According to PET-OMat-S (machine-learned potential), monoclinic Zr4PtZn [No. 12] (+3% uniaxial strain along [100]) has a strain energy per atom of 2.815 meV atom⁻¹ and a longitudinal stress in uniaxial tension (+) or compression (−) of 1.400 GPa.
According to PBE+D3(BJ), trigonal WMoS3Se [No. 156] (-0.8% biaxial strain in the (0001) plane) has a strain energy per atom of 2.127 meV atom⁻¹ and a mean biaxial stress (tension positive) of -2.257 GPa.